DFT results

[r2SCAN meta-GGA] HoB12H12 (C2/c): net moment without 4f moments = 0.00 μB per formula unit
[r2SCAN+U] Ba2O6PrU (I4/m): net moment without 4f moments = 0.00 μB per formula unit
[r2SCAN meta-GGA] Dy5Ga3 (I4/mcm): net moment without 4f moments = 0.65 μB per formula unit, magnetisation without 4f moments = 0.037 T, spin polarisation at Fermi level percent without 4f moments = -10
[r2SCAN meta-GGA] Er2FeSi2 (C2/m): net moment without 4f moments = 0.00 μB per formula unit